First-principles data

a free-standing (100) film of 6 cation layers cut from polar orthorhombic (Pca21) HfO2, polar axis c, 1×2 cell, bare, doped with 1 N for O and 1 F for O per 51 Å² cell, dopants in the middle layers by one-shot HSE06 on r²SCAN+rVV10 orbitals and geometries (remark: not checked against measurements; the doped film is only metastable) -> E_sol, N from HF and NH₃, H₂O given off 1.939 eV per N
free-standing (1̄11) slab of monoclinic (P21/c) Hf₀.₅Zr₀.₅O₂ with 6 cation layers, Hf and Zr in alternate planes, with 2 H2O taken up on each face, doped with 2 N for O and 1 O vacancy per 44 Å² cell, dopants in the second cation layer at the face with the higher vacuum level before doping by PBEsol on r²SCAN+rVV10 geometries (remark: not checked against measurements) -> E_sol (NH₃ in, H₂O out) 2.872 eV per N